{"formula": "AuAg5O4", "sg": "C2/m", "xc": "r²SCAN", "mean distance from Ag to its 2 nearest neighbours [Å]": 2.038, "mean distance from Au to its 2 nearest neighbours [Å]": 1.991}
{"formula": "AgLiK2Rb2As2", "sg": "P-1", "xc": "GGA-PBEsol", "mean distance from Ag to its 2 nearest neighbours [Å]": 2.509}
{"formula": "Al2AuAgO4", "sg": "C2/m", "xc": "r²SCAN", "mean distance from Ag to its 2 nearest neighbours [Å]": 2.141, "mean distance from Au to its 2 nearest neighbours [Å]": 2.086}
{"formula": "AgNa3Ra2Si2S8", "sg": "P2", "xc": "GGA-PBEsol", "mean distance from Ag to its 2 nearest neighbours [Å]": 2.566, "mean distance from Na to its 2 nearest neighbours [Å]": 2.704}
{"formula": "Au4AgCu3O8", "sg": "Pm", "xc": "rev-vdW-DF2", "mean distance from Ag to its 2 nearest neighbours [Å]": 2.076, "mean distance from Cu to its 2 nearest neighbours [Å]": 1.875}
{"formula": "AuAgO2", "sg": "P21/m", "xc": "rev-vdW-DF2", "mean distance from Ag to its 2 nearest neighbours [Å]": 2.067}
{"formula": "AuAgGe4P4", "sg": "P2/c", "xc": "r²SCAN", "mean distance from Ag to its 2 nearest neighbours [Å]": 2.563}